Computed values

Sr on B's site in Al7BN8 (Cm) (an ordered alloy) was studied in DFT (r2SCAN), where its distance from the Sr atom to its nearest neighbour, N (charge 0) equals 2.34 Å, its displacement of the Sr atom from the lattice site (charge 0) equals 0.10 Å, its distance from the Sr atom to its nearest neighbour, N (charge -1) equals 2.34 Å and its displacement of the Sr atom from the lattice site (charge -1) equals 0.15 Å.